According to r²SCAN+rVV10, S-adsorbed ZrN(100) (θ = 19.1 S/nm², initially adsorbate-free surface) (in-plane supercell area: 0.84 nm2) (remark: a rebuilt layer, which a real surface needn't reach; the slab may be too thin) has a mean Bader charge (added S bonded to 4 Zr, with at least one of those over 0.6 Å above it) of -1.17 e and a mean S-Zr bond length (added S bonded to 4 Zr, with at least one of those over 0.6 Å above it) of 2.685 Å.